Computed values

- YScO₃ (Pm3̄m): PBE volume 12.9 A^3/atom
- RbKNb₂O₆ (P4/mmm): PBEsol computed band gap 1.49 eV
- In₂AlAs₃ (P3̄m1): PBE E_f -0.09 eV/atom
- GaAlN2 (Cm): r2SCAN length of lattice vector a 16.33 Å, b 3.146 Å, lattice parameter c 5.095 Å, density 4.748 g/cm3, ⟨dNN⟩ 1.902 Å, conventional-cell β 90.01 °